| Compound | Space group | Case | Method | Result |
|---|---|---|---|---|
| BaCu₄S₄ | I4/m, tetragonal | - | r2SCAN | shear modulus 27 GPa; Young's modulus 72 GPa |
| HgPo | Fm-3m | - | r2SCAN | calculated band gap 0.00 eV |
| Ba₃P₂O₆ | P1̄, triclinic | - | r2SCAN | volume 18.1 Å³ per atom |
| ordered Mg₀.₅Hg₀.₅O | R3̄m, rhombohedral | - | r2SCAN, harmonic | lowest optical phonon at Γ (negative if imaginary) by r2SCAN 135 cm⁻¹; highest phonon at Γ without the LO shift by r2SCAN 682 cm⁻¹; lowest phonon among the waves that double the cell (negative if imaginary) by r2SCAN 22 cm⁻¹; most imaginary phonon (negative, or 0 if there is none) by r2SCAN 0 cm⁻¹; top of the phonon spectrum by r2SCAN 754 cm⁻¹; mean phonon frequency by r2SCAN 320 cm⁻¹ |
| ZnRuO4 | P2/c | - | r2SCAN | density 6.01 g/cm³; energy above competing phases 45 meV/atom; cohesive energy 4.31 eV/atom |
| AuGaO₂ | R3̄m, rhombohedral | - | r2SCAN | shear modulus 60 GPa; Young's modulus 162 GPa |
| Ti6GeN | R-3m | (12-32) surface | r2SCAN | work function 3.68 eV |
| CaSn₄Te₅ | I4/mmm, tetragonal | - | r2SCAN+rVV10 | calculated band gap 0.37 eV |
| Li₂Pt₂H₅ | Imma, orthorhombic | - | r2SCAN | volume 8.8 Å³ per atom |
| Fe₈Si | I4/mmm, tetragonal | - | r2SCAN | largest atomic moment 2.74 μB; magnetisation 2.28 T; size of the spin polarisation at Fermi level 38 %; lead of parallel spins over the best other order 216 meV per magnetic atom |
| TbCoSn₂ | P2₁/m, monoclinic | - | r2SCAN | bulk modulus 80 GPa |
| FePd₄Pt₅ | Cmmm, orthorhombic | - | r2SCAN | calculated band gap 0.00 eV |
| Pd₃S₈ | R3̄, rhombohedral | (213̄1) slab | r2SCAN | surface energy 0.39 J/m² |
| Fe₂CoSn | F4̄3m, cubic | - | r2SCAN | shear modulus 60 GPa; Young's modulus 159 GPa |
| YBO3 | Cmcm | (310) surface | r2SCAN | surface energy 0.91 J/m² |
| TlPt2S3 | P-3m1 | - | r2SCAN | density 8.56 g/cm³; energy above competing phases -38 meV/atom; cohesive energy 4.27 eV/atom |